Computed values

Formula, System, Functional, Remark, E_diss at 0 K [eV]
gas-phase dissociation Ir(EtCp)(C2H4)⁺ → Ir(C2H4)⁺ + EtCp, -, ωB97M-V//ωB97X-D3(BJ), not checked against measurements, 4.73
gas-phase reaction S2Cl2⁻ → SSCl⁻ + Cl, parent molecule: disulfur dichloride, ωB97M-V//ωB97X-D3(BJ), not checked against measurements; a ground state's spin is unsure, 1.93
gas-phase dissociation Ti(OiPr)2⁻ → Ti(OiPr) + OiPr⁻, -, ωB97M-V//ωB97X-D3(BJ), not checked against measurements; a ground state's spin is unsure, 3.88
WO2(OH)2⁻(g) → WO2(OH)⁻(g) + OH(g), -, ωB97M-V//ωB97X-D3(BJ), not checked against measurements, 3.99
gas-phase dissociation ZrMe(OMe)⁺ → ZrMe⁺ + OCH3, -, ωB97M-V//ωB97X-D3(BJ), not checked against measurements, 5.25
gas-phase reaction WHCl2⁻ → WHCl⁻ + Cl, -, ωB97M-V//ωB97X-D3(BJ), not checked against measurements, 4.95
gas-phase dissociation SnCl2(PMe3)⁻ → SnCl(PMe3)⁻ (as loosely held pieces) + Cl, -, ωB97M-V//ωB97X-D3(BJ), not checked against measurements; a ground state's spin is unsure, 4.16
reaction MoFCl5⁺(g) → MoCl5⁺(g) + F(g), -, ωB97M-V//ωB97X-D3(BJ), not checked against measurements, 1.89
gas-phase dissociation Htfac⁻ → CH3C(O)CHCCF3⁻ + OH, parent molecule: trifluoroacetylacetone (enol), ωB97M-V//ωB97X-D3(BJ), not checked against measurements, 3.25
gas-phase dissociation AlPhCl2⁺ → AlCl2⁺ + Ph, -, ωB97M-V//ωB97X-D3(BJ), not checked against measurements, 2.72
gas-phase reaction BCl2Br⁻ → BClBr⁻ + Cl, -, ωB97M-V//ωB97X-D3(BJ), not checked against measurements, 4.12
reaction MoO2Br⁺(g) → MoO2⁺(g) + Br(g), -, ωB97M-V//ωB97X-D3(BJ), not checked against measurements, 3.14
CF3 elimination from gaseous SiH3(CF3)⁺ yielding SiH3⁺, -, ωB97M-V//ωB97X-D3(BJ), not checked against measurements; the ion is at best metastable, 0.87
gas-phase dissociation GeHEt⁺ → GeH⁺ + C2H5, -, ωB97M-V//ωB97X-D3(BJ), not checked against measurements, 2.04
gas-phase dissociation WO2(OMe)⁻ → WO(OMe) + O⁻, -, ωB97M-V//ωB97X-D3(BJ), not checked against measurements, 7.76
the gas-phase dissociation GeH3(SH)⁻ → GeH3⁻ + SH, -, ωB97M-V//ωB97X-D3(BJ), not checked against measurements; the ion is at best metastable, 1.51
gas-phase dissociation SnMeBr⁺ → SnBr + CH3⁺, -, ωB97M-V//ωB97X-D3(BJ), not checked against measurements, 3.64
BeF⁺ → Be⁺ + F in the gas phase, -, ωB97M-V//ωB97X-D3(BJ), "not checked against measurements; unsure, as CCSD(T) disagrees", 5.79
gas-phase dissociation AsHMe⁺ → AsMe + H⁺, -, ωB97M-V//ωB97X-D3(BJ), not checked against measurements, 7.92
gas-phase dissociation W(NtBu)(NMe2)⁺ → W(NMe2) + NtBu⁺ (rearranged), -, ωB97M-V//ωB97X-D3(BJ), not checked against measurements; a ground state's spin is unsure; spin-contaminated, 4.98
the gas-phase dissociation iPr-amd⁺ (rearranged) → (CH3)2CHNC(CH3)NC(CH3)2⁺ + H, "parent molecule: the neutral radical of the N,N'-diisopropylacetamidinato ligand", ωB97M-V//ωB97X-D3(BJ), not checked against measurements, 3.66
gas-phase reaction BH2⁻ → BH⁻ + H, -, ωB97M-V//ωB97X-D3(BJ), not checked against measurements; a ground state's spin is unsure, 3.59
AlCl⁺ → Al⁺ + Cl in the gas phase, -, ωB97M-V//ωB97X-D3(BJ), not checked against measurements, 1.67
InCl2(NC4H8)⁻(g) → InCl2⁻(g) + NC4H8(g), ligand: pyrrolidino, ωB97M-V//ωB97X-D3(BJ), not checked against measurements, 0.84
gas-phase reaction NbOF⁻ → NbF⁻ + O, -, ωB97M-V//ωB97X-D3(BJ), not checked against measurements; a ground state's spin is unsure, 7.83
gas-phase dissociation SiHMeCl⁺ → SiHCl⁺ + CH3, -, ωB97M-V//ωB97X-D3(BJ), not checked against measurements, 4.38
gas-phase reaction SnCl2(OH)2⁻ → SnCl(OH)2⁻ + Cl, -, ωB97M-V//ωB97X-D3(BJ), not checked against measurements, 2.21
gas-phase dissociation PHMe⁻ → PMe⁻ + H, -, ωB97M-V//ωB97X-D3(BJ), not checked against measurements, 3.47
the gas-phase dissociation GeCl3(StBu)⁻ → GeCl2(StBu) + Cl⁻, -, ωB97M-V//ωB97X-D3(BJ), not checked against measurements, 1.76
gas-phase dissociation InMe3⁺ → InMe2⁺ + CH3, -, ωB97M-V//ωB97X-D3(BJ), not checked against measurements, 0.49
gas-phase dissociation Ru(CO)4(PMe3)⁺ → Ru(CO)3(PMe3) + CO⁺, -, ωB97M-V//ωB97X-D3(BJ), not checked against measurements, 9.09
gas-phase dissociation Hf(NHMe)4⁺ → Hf(NHMe)3 + NHMe⁺ (rearranged), -, ωB97M-V//ωB97X-D3(BJ), not checked against measurements, 2.85